(001)-(2×1) surface of Si0.5Ge0.5, hydrogen-terminated away from the reaction site, reaction Ge2H6(g) → GeH3* + GeH3* (dissociative adsorption) at the two atoms of one dimer (bare Si and bare Si), surface cell area 2.46 nm²
functional: r2SCAN+rVV10
remark: one random arrangement of the alloy
TS bond distance Ge-Si, shorter of the two bonds formed in the reaction: 2.78 angstrom
distance between Ge and Si at the transition state, the longer of two bonds the reaction forms: 3.35 angstrom
TS bond length of the Ge–Ge bond that is cleaved: 2.62 angstrom
lower bound on the imaginary vibrational wavenumber of the transition state: 117 cm⁻¹

Langmuir–Hinshelwood step cyclo[C(CHC)CHCCHCHCH](a) + O(a) → cyclo[C(CHC)CCCHCHCH](a) + OH(a) over Ru(0001)
functional: r2SCAN+rVV10//rev-vdW-DF2
remark: the same calculation in rev-vdW-DF2 missed its lab check; a much lower path may exist
E_act vs. separately adsorbed reactants: 2.32 eV

isolated neutral Ne–Bi atom pair, lowest-energy state found, zero impact parameter, as a function of c.m. collision energy
functional: scalar-relativistic LDA
remark: not checked against measurements
turning-point distance for a collision energy of 300 eV: 0.773 angstrom
turning-point distance for a collision energy of 1000 eV: 0.542 angstrom
turning-point distance for a collision energy of 3000 eV: 0.3704 angstrom

CaSi2 (calcium disilicide) [R-3m], off-center Si on the Ca site
functional: r2SCAN + defect scattering theory
remark: not checked against measurements; may not be converged with the cell's size
direction-averaged residual resistivity per atomic percent in the dilute limit: 26.5 μΩ cm per at.%
dρ_0,a/dc (c → 0): 15.4 μΩ cm per at.%
residual resistivity increase per at.% of defects along [001], dilute limit: 48.8 μΩ cm per at.%

4-cation-layer free-standing (0001) slab of hexagonal wurtzite AlN (P63mc), 2×2 supercell, 3 OH⁻ adsorbed on the positive surface and as many H⁺ on the negative surface per 33 Å² cell
functional: r2SCAN+rVV10
remark: not checked against measurements
polar displacement at the film centre normalised to bulk, projected on the bulk polarisation direction: 121 %
magnitude of the in-plane relative cation–anion displacement in the middle of the slab: 0.013 angstrom
relative cation–anion displacement at the centre of the film (positive for cations shifted towards the positive surface): 0.710 angstrom

the gas-phase dissociative electron attachment e⁻ + WO2H2 → WO2H + H⁻
functional: r2SCAN-D4//ωB97X-D3(BJ)
remark: not checked against measurements
thermodynamic energy threshold E_thr at 0 K: 2.72 eV

gaseous Ir(allyl)(CO)3, name: (allyl)tricarbonyliridium
functional: B2GP-PLYP-D3(BJ)//ωB97X-D3(BJ)
remark: not checked against measurements
vertical ionization potential: 8.36 eV
adiabatic ionization energy (AIE): 7.76 eV
AEA (anion rearranges): 0.62 eV
VDE of the rearranged anion: 1.43 eV

Ni3Al (trinickel aluminide) [Pm-3m], O bound to the Ni vacancy
functional: PBEsol on rescaled r2SCAN geometries
remark: not checked against measurements; run without spin, though r2SCAN would give the crystal moments
log10 of the vacancy concentration per host atom required to trap 50% of the O at 100 °C: -19.0
log10 of the vacancy concentration per host atom required to trap 50% of the O at 400 °C: -10.8
log10 of the vacancy concentration per host atom required to trap 50% of the O at 800 °C: -7.0

zircon-type ZrSiO4, Zr vacancy (V_Zr), charge +1, spin 1/2, about C1 symmetry, nucleus: O with 1 Si at 1.60 Å and 2 Zr at 2.15 to 2.30 Å, 2.76 Å from the atom with the most spin
functional: r2SCAN on HSE06 geometries
remark: the state is in doubt; in a test radical the isotropic part was over 25% off the all-electron value
isotropic ¹⁷O hyperfine constant A_iso: -2.49 MHz
electron–nuclear dipolar coupling constant T for ¹⁷O (A∥ = A_iso + 2T): -5.74 MHz

HfO2/SiO2 on Si0.75Ge0.25(001) pseudomorphically strained to Si, Si atom (bonded to 1 O at 1.69 Å and 2 Ge at 2.46 to 2.47 Å; 0.0 Å from the defect's centre; at the Si0.75Ge0.25/SiO2 interface at the channel's lower face) at a Si dangling bond (backed by two Ge and one O) (charge -1; at the Si0.75Ge0.25/SiO2 interface at the channel's lower face) in a stack
functional: PBEsol ΔSCF on HSE06 geometries
remark: atoms' shifts narrowly missed their lab check; one small model of the interface; the alloy is an ordered stand-in; the frozen core made Si's shifts 12% too large in test molecules
Si 2p core-level shift relative to the mean binding energy inside defect-free Si0.75Ge0.25: -0.29 eV
Si 2p ΔBE (initial-state part, ref. mean BE inside Si0.75Ge0.25 without the defect): -0.62 eV
screening contribution to the Si 2p core-level shift, referenced to the average inside the Si0.75Ge0.25 without the defect: 0.33 eV

low-density amorphous structure of InGaZnO4 at 5.53 grams per cubic centimetre, O atom (bonded to 1 In, 1 Ga and 2 Zn at 1.83 to 2.61 Å), defect-free, melt-quenched sample 7
functional: LAK on r2SCAN geometries
remark: such values missed their lab check; a learned potential made the glass
¹⁷O quadrupole coupling constant (C_Q): 2.68 MHz

wurtzite-structure GaN containing 4.17 at.% magnesium and 2.08 at.% niobium relative to total cations, zero stress, single Ga45Mg2NbN48 SQS, homogeneous polarization switching via the nonpolar h-BN-like phase
functional: HSE06 on r2SCAN+rVV10 geometries
remark: not checked against measurements
ferroelectric switching barrier: 432.2 meV per formula unit

gas-phase reaction MoOF4 → MoOF3 + F
functional: a collision-limit estimate on r2SCAN-D4//PBE0-D3(BJ) with Lindemann falloff
remark: not checked against measurements
log10 of the upper limit to the rate constant in s⁻¹ at 300 °C in 100 Pa of N2: -23.5

h-BN-like AlN with 4.17% Er substitution on the cation sublattice, layers constrained to be planar, relaxed lattice parameters and positions (zero stress), one Al46Er2N48 SQS, no configurational averaging
functional: r2SCAN
remark: not checked against measurements
lattice parameter a: 3.321 angstrom
cell length c: 4.193 angstrom

hydroxylated α-Al2O3(1-102) surface with 4.1 terminal and 4.1 bridging OH groups per nm², band of the bend of OH bonded to Al (5 modes per cell), 1.2 nm² supercell
functional: rev-vdW-DF2
remark: not checked against measurements
per-cell infrared absorption intensity for light polarized normal to the surface: 82 km/mol

N-Ga3 dangling bond near the polar GaN/Si3N4 interfaces, 0.9 Å into the GaN from interface 2, the N face, (000-1), of GaN against Si3N4, total charge 0, reaction: N• + H2 → N-H + H
functional: LC-ωPBE
remark: one path at one site in one model; the released atom ends up bonded, not free; an end point may not be fully relaxed; the path dips below its end; not checked against measurements
final-state energy on the reaction path, measured from the unreacted neutral dangling bond and isolated H2: -0.45 eV

the aqueous cleavage of the Si-N bond of Si(OH)3-N(SiH3)2 (a cluster model of silicon nitride) by HF with H3PO4, 3 further explicit waters, etchant at 1 mol/L, its parts already together, associative path
functional: ωB97M-V/C-PCM//B3LYP-D4
remark: this method missed its lab check; the change with temperature is unreliable; ωB97M-V's Si-N barriers are far below those from measured etch rates
lg(k/s⁻¹) per bond from Eyring theory at 80 °C and c(preassociated etchant) = 1 mol/L: 1.7
lg(k/s⁻¹) per bond from Eyring theory at 160 °C and c(preassociated etchant) = 1 mol/L: 1.6

Si(111) with a single hydrogen atom chemisorbed on each first-layer silicon atom, etch step (*Si)Si(OH)3 + H2O2(g) → *Si(OH) + Si(OH)4(g) (H2O2 breaking the last Si-Si back bond; once the site has reacted with 2 H2O), 1.15 nm² supercell
functional: HSE06-D3(BJ)//r2SCAN+rVV10
remark: its k-points omit Γ, so the gap may be too wide; may include the relief of strain in an etched pit
computed HOMO–LUMO gap of the thin slab after the step (including surface states, any gaseous product removed): 1.92 eV
top of the slab's occupied states relative to vacuum at the end of the step, with any evolved gas removed: -5.34 eV
vacuum-referenced energy of the slab's lowest unoccupied state after reaction and desorption of any volatile product: -3.42 eV

N2H4 adsorbate on a bare β-Ga2O3(010) slab, coverage 0.73 × 10¹⁴ cm⁻², molecular state
functional: HSE06-D3//r2SCAN+rVV10
remark: the surface is metastable, as it has a lower form
adsorption energy E_ads (negative = exothermic): -3.14 eV

isolated neutral V–Ta atom pair, lowest-energy state found, zero impact parameter, as a function of c.m. collision energy
functional: scalar-relativistic MP2
remark: not checked against measurements; lacks spin-orbit coupling, which matters here; far from CCSD(T), as second order isn't enough
turning-point distance for a collision energy of 10 eV: 1.351 angstrom
turning-point distance for a collision energy of 30 eV: 1.224 angstrom

α-cristobalite SiO2(101) surface with 4.9 Si-H groups per nm², reaction Si-H* + aniline → Si-NHPh* + H2, 1.63 nm² surface unit cell
functional: r2SCAN+rVV10
H-H separation at the saddle point (bond formed in the reaction): 1.11 angstrom
dTS(N–Si) of the bond formed in the reaction: 1.89 angstrom
Si–H separation at the saddle point for the bond that breaks: 1.79 angstrom
N–H separation at the saddle point for the bond that breaks: 1.22 angstrom
lower bound on the magnitude of the imaginary vibrational frequency at the transition state: 1318 cm⁻¹
ZPE(TS) − ZPE(separated reactants): -0.10 eV

o-hafnium oxide [Pca21], Cr-for-Hf substitution (Cr_Hf)
functional: r2SCAN
m_loc(Cr), q = +1, PAW-sphere projection: 1.13 μ_B
m_loc(Cr), q = 0, PAW-sphere projection: 1.93 μ_B
m_loc(Cr), q = -1, PAW-sphere projection: 2.67 μ_B
m_loc(Cr), q = -2, PAW-sphere projection: 3.36 μ_B
m_loc(Cr), q = -4, PAW-sphere projection: 3.34 μ_B

monoclinic Hf0.5Zr0.5O2, space group P21/c, doped with erbium (6.25% of cation sites) and containing 1.56% compensating oxygen vacancies, in-plane lattice fixed to the polar phase's (001) plane at 0% biaxial strain, most stable orientation of this phase, one Hf15Zr15Er2O63 special quasirandom structure
functional: LDA
remark: not checked against measurements
average low-frequency dielectric constant at constant strain: 17.9
static κ normal to the film at fixed strain, long axis out-of-plane, 2-fold axis in-plane: 15.3
average ion-clamped dielectric constant ε∞: 5.07
ε_min^S (static, smallest principal value): 15.0
intermediate principal static dielectric constant (strain-clamped): 19.0
highest principal static k value at fixed strain: 19.8

BCl3⁻ + PH3 channel of dissociative attachment to BCl3(PH3) in the gas phase
functional: ωB97M-V//ωB97X-D3(BJ)
remark: not checked against measurements
thermodynamic energy threshold E_thr at 0 K: -0.24 eV

Cu (copper) [Fm-3m], fully relaxed (110)[1-10] shear deformation
functional: r2SCAN
volumetric strain at a shear strain of 15.8%: 0.3 %
volumetric strain at a shear strain of 17.5%: 0.3 %

(0001)-oriented β-Si3N4 covered by NH2 and NH species at respective areal densities of 6.0 and 6.0 per nm², etch step (*N)2(*NH)SiBr + H2O(g) → (*N)2SiBr(OH)···*NH2 (H2O adding across the Si-N back bond (to *NH)), 1.50 nm² supercell
functional: r2SCAN+rVV10
zero-point energy correction to the barrier relative to the adsorbed reactant: -0.09 eV
ZPE(TS) − ZPE(separated reactants): 0.01 eV
zero-point energy correction to the adsorption energy prior to reaction: 0.1 eV

CH3CHCH2_ads → CH3CHCH_ads + H_ads on aluminum-terminated RuAl(100)
functional: rev-vdW-DF2
dTS(C-H), breaking bond: 1.47 angstrom
modulus of the imaginary harmonic frequency of the transition structure on a rigid slab: 715 cm⁻¹
transition-state net Bader charge of the adsorbate: -1.44 e
ZPE difference between transition state and initial state: -0.15 eV

(CH3)2NH adsorbed on the clean Mo(110) surface, coverage 0.89 × 10¹⁴ cm⁻², molecular state
functional: r2SCAN+rVV10
Bader charge on the adsorbate (net, positive for electron loss): 0.01 e
work function change upon adsorption: -0.90 eV

adsorbate-free Au(111) surface, ordered monolayer of the thiol C8H18S (R-SH → RS* + ½ H2, R = octyl), 1-molecule cell, 4.58 molecules/nm²
functional: BEEF-vdW on rev-vdW-DF2 geometries
remark: not checked against measurements; without the herringbone reconstruction
work function of the surface without the monolayer: 5.34 eV

gas-phase ion-pair formation e⁻ + SiMe3(OiPr) → SiMe3⁺ + OiPr⁻ + e⁻
functional: ωB97M-V//ωB97X-D3(BJ)
remark: not checked against measurements
thermodynamic energy threshold E_thr at 0 K: 9.49 eV

wz-CoO(0001) with 5.7 bridging OH nm⁻², as a model of the native oxide on cobalt, 3-hexyne adsorbed, 1.40 nm² surface unit cell
functional: transition-state theory on r2SCAN+rVV10
remark: not checked against measurements
Arrhenius activation energy Ea,des for desorption of the intact molecule, T = 250 °C: 0.66 eV
log10 of the pre-exponential factor for molecular desorption in s⁻¹ at 250 °C: 16.8
log10(k_des/s⁻¹) for molecular desorption at 150 °C: 8.9
log10(k_des/s⁻¹) for molecular desorption at 250 °C: 10.5
log10(k_des/s⁻¹) for molecular desorption at 350 °C: 11.5
log10(k_des/s⁻¹) for molecular desorption at 450 °C: 12.2

the gas-phase dissociative ionization e⁻ + Si(CF3)4 → Si(CF3)3 + CF3⁺ + 2 e⁻
functional: PBE0-D3(BJ)//ωB97X-D3(BJ)
remark: not checked against measurements
thermodynamic energy threshold E_thr at 0 K: 12.39 eV